## α-cristobalite SiO₂(101) with a single-silanol density of 4.9 nm⁻², reaction O-H* + GeH4 → O-GeH3* + H2 (first ligand exchange), 1.63 nm² cell
transition-state theory on RPBE//r²SCAN+rVV10 results
remark: r2SCAN+rVV10 missed its lab check on barriers
log10(r/s⁻¹) per free site from the gas at 1 Torr and 100 °C: -26.3
log10(r/s⁻¹) per free site from the gas at 1 Torr and 200 °C: -20.1
log10(r/s⁻¹) per free site from the gas at 1 Torr and 300 °C: -16.1
log10(r/s⁻¹) per free site from the gas at 1 Torr and 400 °C: -13.3

## InGaZnO₄ (amorphous, quench rate = 270 K/ps), O atom (neighbours In at 2.05 Å (which has 5 O), In at 2.08 Å (6 O), In at 2.12 Å (6 O); 3.73 Å from the defect) at an O vacancy (charge 0; the missing O was bonded to 2 In and 1 Ga; nearest metals Ga at 1.1 Å, In at 2.0 Å, In at 3.0 Å, Zn at 3.2 Å and In at 3.6 Å)
r²SCAN with a full core hole results
remark: such values missed their lab check; a learned potential made the glass; includes a lasting rearrangement of the glass
change in oxygen K-edge X-ray absorption onset energy from that of the same atom without the defect: -0.96 eV
O K-edge NEXAFS centroid shift referenced to the same atom without the defect: 0.00 eV

## gaseous NiOI, name: iodooxonickel
G0W0@ωB97X-D3(BJ)//ωB97X-D3(BJ) results
remark: not checked against measurements
binding energy of occupied level 7 counted down from the HOMO, degenerate levels counted once: 12.5 eV
binding energy of occupied level 8 counted down from the HOMO, degenerate levels counted once: 12.7 eV
binding energy of occupied level 9 counted down from the HOMO, degenerate levels counted once: 12.9 eV
binding energy of occupied level 10 counted down from the HOMO, degenerate levels counted once: 13.0 eV
binding energy of occupied level 11 counted down from the HOMO, degenerate levels counted once: 13.3 eV
binding energy of occupied level 12 counted down from the HOMO, degenerate levels counted once: 13.5 eV

## initially clean Rh(111) after adsorption of 5.4 O atoms per nm², reaction O(g) → O(surface), 0.75 nm² cell
r²SCAN+rVV10 results
remark: this method missed its lab check; r2SCAN+rVV10's magnetism here may be an artefact
average reaction energy from zero to this coverage: -4.99 eV

## orthorhombic MgZnO₂ (Pmc2₁) doped with Nb at 3.12% of the Zn sites, i.e. 6.6×10²⁰ Nb per cm³, ordered alloy, periodic array of neutral dopants, at the undoped r2SCAN lattice
r²SCAN results
remark: the same calculation in HSE06 missed its lab check
spin–orbit coupling (SOC) correction to the optical mass for rigid-band filling of the pure host to the same electron density: 0.0 %

## hexagonal CSi [P6₃mc], N on Si's site at the C core of the basal 90° Shockley partial, 4H polytype, Burgers vector 1/3⟨1-100⟩, line along ⟨11-20⟩, glide plane (0001), core structure: glide set, with the double-period reconstruction, one defect per 12.3 Å of line
r²SCAN results
nearest-neighbour distance of N in the bulk, charge state +1: 1.67 Å
net charge on the nitrogen atom from Löwdin population analysis, for the bulk defect with total charge +1: 0.05 e

## near-interfacial C_i defect in an a-HfO₂/a-InGaZn₄O₇ stack, 0.4 Å into the amorphous HfO2 from interface 2, bonded to 3 O at charge +4, bonded to 2 O + 1 Zn at charge +2, Fermi level at the VBM of amorphous InGaZn4O7, against graphite
HISS results
remark: one site in one model; not checked against measurements
E_f (q = +2): -4.15 eV

## IrCl₃·CH₃CH(CH₃)OH adduct preceding gas-phase protolysis to Ir(CH₃CH(CH₃)O)Cl₂ and HCl, triplet
ωB97X-D3(BJ) results
entropy change from the isolated reactants at 298 K and 1 bar: -177.1 J/(mol K)
sum of Hirshfeld atomic charges Σq over the fragment from reactant 1: -0.29 e
α minus β electron population on the first reactant's atoms: 1.95

## baddeleyite (O₂Zr), Os_Zr defect, charge -1, spin 1/2, about C1 symmetry
PBEsol on HSE06 geometries results
sum of O atomic spin populations: 0.21 electrons
sum of Os atomic spin populations: 0.77 electrons
sum of Zr atomic spin populations: 0.02 electrons

## periclase (MgO), V_Mg–Ga_Mg center, in its lowest form at each charge
HSE06 results
remark: not checked against measurements
defect relaxation volume in charge state -1 at E_F = E_VBM: 0.6 Å3
relaxation volume (charge state -1, electron reservoir at the CBM): -9.7 Å3
lowest (most negative or least positive) strain derivative of the formation energy among defect orientations, (001) biaxial tension, charge state -1, Fermi level at the valence band maximum: -15 meV/%
maximum dE_f/dε over defect orientations for biaxial tensile strain in the (001) plane, q = -1, E_F at the VBM: 2 meV/%
strain sensitivity of the defect formation energy under [110] uniaxial tensile stress, signed minimum over orientations (q = -1, Fermi level at VBM): -7 meV/%
max ∂E_form/∂ε for [110] uniaxial stress, tension positive, maximum taken over orientations, charge state q = -1, ε_F = VBM: 9 meV/%

## interstitial hydrogen in amorphous indium magnesium oxide (In:Mg = 5:1), 145-atom sample no. 2
HISS + transition-state theory with r²SCAN prefactors results
remark: a learned potential made the glass; the activation energy is too high, to judge by measurements on In-Ga-Zn oxides
diffusion activation energy of the defect (charge state +1, 100–400 °C): 1.49 eV
base-10 logarithm of the diffusivity prefactor D_0 in cm²/s in the +1 charge state, 100–400 °C: -1.0

## β-phase Si₃N₄(0001) at coverages of 6.0 NH₂ nm⁻² and 6.0 NH nm⁻², reaction N-H* + TiBr4 → N-TiBr3* + HBr (first ligand exchange), 1.50 nm² cell
RPBE//r²SCAN+rVV10 results
remark: r2SCAN+rVV10 missed its lab check on barriers; a lower path may exist
energy barrier, largest rise from a minimum to a saddle point: 0.79 eV
ΔE‡ relative to separated reactants: 1.28 eV
reverse energy barrier starting from an intermediate: 0.19 eV
overall E_a (max. rise from any state to a later state, incl. desorption): 1.28 eV

## first intermediate in the aqueous cleavage of the Si-Ge bond of SiH-Ge at a corner of a ten-atom cage cut from silicon and capped with H, as on a (111) face, with Si elsewhere (a cluster model of SiGe) by HF2⁻, 3 further explicit waters, etchant at 1 mol/L, associative path; at this point: adduct
ωB97M-V/SMD//B3LYP-D4 results
Wiberg bond index of the Si–Ge bond to the leaving group: 0.75
IAO charge on the central Si atom: 0.38 e
leaving-germanium IAO charge: -0.09 e
new-bond Si–F Wiberg index: 0.25

## Y₂O₃ (bixbyite), (111) surface, no adsorbates, ligand transfer O* + NbCl5 → O-NbCl4* + Cl*, which hands Cl to a top Y atom (originally bonded to 5 O), 1.94 nm² cell
r²SCAN+rVV10 results
q_TS(Y) of the reacting atom (Bader): 2.22 e
q_TS(O) of the reacting atom (Bader): -1.13 e
q_TS(Nb) of the reacting atom (Bader): 2.48 e
q_TS(Cl) of the reacting atom (Bader): -0.77 e

## amorphous Ga-Zn oxide (Ga:Zn = 1:2), O atom (bonded to 1 Ga and 2 Zn; 2.92 Å from the defect) at an O vacancy holding one H (charge +1; as H on metal; the missing O was bonded to 1 Ga and 2 Zn; nearest metals Ga at 1.8 Å, Zn at 1.9 Å, Zn at 2.6 Å, Zn at 3.4 Å and Ga at 3.4 Å)
HSE06 on r²SCAN geometries results
remark: such values missed their lab check; a learned potential made the glass
C_Q (e²qQ/h) of ¹⁷O: 5.48 MHz

## a shorted capacitor of wurtzite Al0.86Sc0.14N (0001) between Ni(111) electrodes, 8 cation planes thick, ordered alloy with zigzag chains of the rarer cation, fcc Ni strained to fit the film, abrupt single-domain model
HSE06 band edges on the r²SCAN+rVV10 line-up results
remark: this method missed its lab check
Schottky barrier for electrons Φ_Bn (P away from the contact): 2.35 eV
electron barrier height for polarization directed toward the interface: 2.60 eV
Φ_p (P pointing away from the interface): 2.50 eV
hole barrier Φ_h at the interface with positive bound polarization charge: 2.25 eV